First-principles data

We ran B3LYP-D4/C-PCM on the second intermediate in the aqueous oxidation of the Si-Si bond of SiH2(OH)-SiH3 (a cluster model of silicon) by H2O2 (3 further explicit waters, etchant at 1 mol/L, multistep oxidation; at this point: adduct) and found that its Si-Si distance (bond to the leaving group) is 2.349 Å.
We ran RPBE on r²SCAN+rVV10 geometries on one Hf atom on free-standing monolayer h-BN with a single N vacancy (remark: the same calculation in r2SCAN+rVV10 missed its lab check; the highest hop lies on one face, not in the crossing) and found that its energy relative to the free atom (at the transition state for passing through) is -1.34 eV and its energy relative to an adatom on the pristine sheet (at the transition state for passing through) is -1.22 eV.
When gaseous Ga(SiCl3)Cl2 (name: dichloro(trichlorosilyl)gallium) is calculated with PBE0-D3(BJ)//ωB97X-D3(BJ) (remark: not checked against measurements), the vertical ionization energy is 10.28 eV, the adiabatic ionization energy is 9.60 eV, the vertical electron affinity is 1.02 eV, the adiabatic electron affinity is 2.10 eV and the anion vertical detachment energy is 3.21 eV.
When fluorine hopping between interstitial positions in cubic Mo$_{3}$Al [Pm-3n, cubic] (exposed to HF and H$_{2}$ at 1 bar each, extrapolated from infinite dilution, ignoring compound formation) is calculated with r²SCAN + harmonic transition-state theory (remark: not checked against measurements), the log10 of the permeability in atoms/(m s) (100 °C) is -39.9, the log10 of the permeability in atoms/(m s) (400 °C) is -14.3 and the log10 of the permeability in atoms/(m s) (800 °C) is -2.3.
When hexagonal Zr$_{5}$Sn$_{4}$ [P6$_{3}$/mcm, hexagonal] (r2SCAN-optimized geometry) is calculated with HSE06 + Boltzmann transport with a constant mean free path (remark: the same calculation in r2SCAN missed its lab check; so anisotropic that a polycrystal's value can lie far from the mean), the ordinary weak-field Hall coefficient at 295 K (negative if electron-like) (field along a) is 1.14 ×10⁻¹⁰ m³/C, the ordinary weak-field Hall coefficient at 295 K (negative if electron-like) (field along c) is 4.17 ×10⁻¹⁰ m³/C and the ordinary weak-field Hall coefficient at 295 K (negative if electron-like) (averaged over directions) is 2.15 ×10⁻¹⁰ m³/C.
We ran rev-vdW-DF2//r²SCAN+rVV10 on the etch step *OH + *OH → *O + H2O(g) (H2O forming from OH and a neighbouring OH; once the site has reacted with 2 HCl) on NiO(100) at zero adsorbate coverage (surface area of 1.38 nm² per cell) (remark: not checked against measurements; no Hubbard U; the initial surface may have a lower form) and found that its activation barrier is 0.78 eV and its reverse barrier (from the adsorbed products) is -0.02 eV.
When a Ga atom (neighbours O at 1.84, 1.85, 1.86 and 1.95 Å; nearest metal Ga at 2.95 Å; 2.09 Å from the defect) at an O vacancy (charge +1; the missing O was bonded to 4 Ga; nearest metals Ga at 1.7 Å, Ga at 2.1 Å, Ga at 2.2 Å, Ga at 2.3 Å and Ga at 3.3 Å) in amorphous Ga$_{2}$O$_{3}$ is calculated with LAK on r²SCAN geometries (remark: not checked against measurements; a learned potential made the glass; the isotropic part lacks core polarization; this form is never the stable one in HSE06), the isotropic ⁶⁹Ga hyperfine coupling is 91.0 MHz, the principal ⁶⁹Ga hyperfine value (smallest in size) is 78.0 MHz, the principal ⁶⁹Ga hyperfine value (middle in size) is 79.0 MHz and the principal ⁶⁹Ga hyperfine value (largest in size) is 115 MHz.
When a surface Al atom (bonded to 3 O, and to Cl of the adsorbate; 0.5 Å above the adsorbate-free surface's top heavy atom) beside the adsorbed product of the step HfCl4 → HfCl3* + Cl* on bare α-Al2O3(0001) (coverage 0.73 per nm²) is calculated with r²SCAN+rVV10 (remark: the product may have lower forms), the shortest bond length Al-O is 1.76 Å, the longest bond length Al-O is 1.77 Å and the bond length Al-Cl (to the adsorbate) is 2.12 Å.